C12H10Li2N4O10 (P21/m) by r2SCAN+rVV10 → E_hull 178 meV/atom, cohesive energy (E_coh) 5.10 eV per atom, ρ_calc 1.87 g/cc